DFT results

crystal & space group & system & expt. & theory & remark & result \\
\hline
rock-salt ZrN & Fm-3m & -2.4% uniaxial strain along [001] & - & HSEsol & - & average DOS within approximately ±0.2 eV of the Fermi level 0.262 states/eV per atom; ⟨vF⟩ 12.41 10⁵ m/s; strain-induced change in total energy 14.23 meV/atom; longitudinal stress in uniaxial tension (+) or compression (−) -16.49 GPa \\
Ge1 Te3 & P4/mmm & - & - & DFT (PBEsol) & - & E_f 0.02 eV per atom \\
In2 Zn1 & Cmmm & - & - & HISS & doubtful: the k-mesh, or the interpolation on it, may be too coarse & average DOS within approximately ±0.2 eV of the Fermi level 0.399 states/eV per atom \\
β-Si3N4 & P63/m & at 9 GPa & Si3N4 (c (cubic), Fd-3m) at ambient pressure: band gap = 4.8 eV & AK13 & - & calculated lowest direct bandgap 5.851 eV \\
Mg2Cd3Se5 & I-4m2 & - & - & DFT (PBEsol) & - & average volume per atom 27.4 Å³ per atom \\
Ca2 Mn1 O6 Zr1 & Fm-3m & - & - & DFT (PBEsol) & not the ground state; doubtful & harmonic mean of the directional hole effective masses 2.472 m₀ \\
Sb2 Sr1 Tl2 & R-3m & - & - & r2SCAN meta-GGA & - & calculated bandgap energy 0.00 eV \\
Ge1 Si2 & P-3m1 & -3% (0001) biaxial strain & - & WC & doubtful: the gap is so narrow that the bands may be crossed or inverted & calculated bandgap energy 0.11 eV \\
Al1 As3 B3 N1 & Pm & - & - & GFN1-xTB (tight binding) & - & min. optical phonon freq. at Γ (imag. as negative) 64.87 1/cm \\
C1 Ge2 Si4 Sn1 & Cm & -4.5% biaxial strain in (001), no Poisson relaxation & - & r2SCAN meta-GGA & - & strain-induced change in total energy 53.94 meV/atom; average in-plane stress (tensile positive) -11.08 GPa \\
RhTi3 & Pm-3m & - & - & DFT (PBEsol) & - & average DOS within approximately ±0.2 eV of the Fermi level 1.799 states/eV per atom; ⟨vF⟩ 2.594 10⁵ m/s \\
Sr3CaSe8 & P2 & - & - & r2SCAN meta-GGA & - & E_f -1.52 eV per atom \\
Zr2CoRh & P4/mmm & - & - & DFT (PBEsol) & - & incompressibility 172 GPa \\
Al2 As1 P1 & P3m1 & +1.2% (0001) biaxial strain & - & PET-OMAD-S (machine-learned potential) & without LO-TO splitting & highest Γ-point phonon frequency 402 1/cm \\
Ag5 Al4 Zn3 & Cm & - & - & PBEsol+D3(BJ) & doubtful: it includes the strain energy of another functional's geometry & energy relative to the composition-weighted average of Ag2Al and Zn2Al in their Cmcm forms -37.41 meV/atom \\
Al1 In1 Mn2 & P4/mmm & fixed Mn2InGa cell & - & PET-OMat-S (machine-learned potential) & without LO-TO splitting & highest Γ-point phonon frequency 288 1/cm \\
Mn4GaAl & Cmmm & -2.4% biaxial strain in the (001) plane & - & r2SCAN meta-GGA & - & longest Ga–neighbour distance in the first coordination sphere 2.779 angstrom; lattice strain Δd/d0 of the (001) planes 1.558 % \\
magnesium carbodiimide & P63/mmc & at a pressure of 1.5 GPa & - & r2SCAN meta-GGA & - & calculated lowest direct bandgap 4.534 eV \\
Hf1 O8 Zn6 & Fm-3m & - & - & r2SCAN+D3(BJ) & - & E_f -1.88 eV per atom \\
Ag4 Ru1 Ti3 & P4/mmm & fixed Ti3RuPd4 cell & - & LDA (VWN) & - & average DOS within approximately ±0.2 eV of the Fermi level 0.801 states/eV per atom; spin polarisation of the electronic states near the Fermi level -1.51 %; largest local spin magnetic moment μ_spin 0.281 μB \\
Mg1 O6 W1 Zn2 & R3 & - & - & r2SCAN meta-GGA & - & E_f -2.18 eV per atom \\
Al1 Ca2 Zn1 & Cmcm & - & - & HSE12s & - & average DOS within approximately ±0.2 eV of the Fermi level 0.519 states/eV per atom \\
Pd1 Se1 Te1 & P21/c & +1.6% strain applied along the [010] axis & - & r2SCAN+rVV10 & without LO-TO splitting & highest Γ-point phonon frequency 221 1/cm \\
Lu2O2Te & P-3m1 & on the lattice of Lu2O2Se & - & r2SCAN+D3(BJ) & doubtful & average ε∞ 6.342; directionally averaged long-wavelength refractive index 2.518 \\